DFT results

We ran r2SCAN+rVV10 on Ba2AgO2Cl [R-3m] and found that its basal-plane hole effective mass is 5.1 m_0 and its m_h* (∥ c) is 19 m_0.